Within r2SCAN ΔSCF on r2SCAN+rVV10 geometries, a surface Mo atom (bonded to 10 Mo, and to Hf of the adsorbate; 0.1 Å below the adsorbate-free surface's top heavy atom) beside intact adsorbed Hf(OMe)4 on uncovered (110) face of molybdenum (coverage = 0.89/nm2) (remark: its lab check passed, but had no case like this) is found to have a Mo 3d5/2 BE (vs. EF, one-point calibration to experiment) of 227.39 eV, a Mo 3d5/2 BE shift from the substrate signal of -0.50 eV, a Mo 3d5/2 initial-state shift vs. the substrate line of -0.48 eV and a core-hole screening contribution to the Mo 3d5/2 BE shift relative to the substrate signal of -0.02 eV.